First-principles data

r2SCAN run on hexagonal In3La3Pt2Zn (P-62m, no. 189) finished: nearest-neighbour Zn–In distance = 2.82 angstrom, nearest-neighbour Pt–In distance = 2.99 angstrom, nearest-neighbour La–Pt distance = 3.12 angstrom
r2SCAN run on tetragonal AgLa2Ni4P3 (P-4m2, no. 115) finished: nearest-neighbour Ni–P distance = 2.26 angstrom, nearest-neighbour Ni–Ag distance = 2.44 angstrom, nearest-neighbour La–Ni distance = 3.07 angstrom
r2SCAN+rVV10 run on monoclinic Br6Cu2GeK2 (C2/m, no. 12) finished: nearest-neighbour Cu–Br distance = 2.36 angstrom, nearest-neighbour Ge–Br distance = 2.78 angstrom, nearest-neighbour K–Br distance = 3.23 angstrom
r2SCAN run on tetragonal CoGe3La (I4mm, no. 107) finished: nearest-neighbour Co–Ge distance = 2.29 angstrom, nearest-neighbour La–Ge distance = 3.14 angstrom
r2SCAN run on hexagonal Cu3MgZn2 (P63/mmc, no. 194) finished: nearest-neighbour Cu–Zn distance = 2.44 angstrom, nearest-neighbour Mg–Cu distance = 2.72 angstrom
r2SCAN run on monoclinic Ba2O6Rb3Rh (C2/m, no. 12) finished: nearest-neighbour Rh–O distance = 2.01 angstrom, nearest-neighbour Ba–O distance = 2.63 angstrom, nearest-neighbour Rb–O distance = 2.75 angstrom
r2SCAN run on trigonal Ga2LaMgNi2 (P-3m1, no. 164) finished: nearest-neighbour Ni–Ga distance = 2.45 angstrom, nearest-neighbour Mg–Ni distance = 2.62 angstrom, nearest-neighbour La–Ga distance = 3.20 angstrom
r2SCAN run on Ti2Ni2RhPtAl2 (P-4m2) finished: nearest-neighbour Ti–Ni distance = 2.59 angstrom, nearest-neighbour Ti–Rh distance = 2.59 angstrom, nearest-neighbour Ni–Al distance = 2.60 angstrom, nearest-neighbour Pt–Al distance = 2.62 angstrom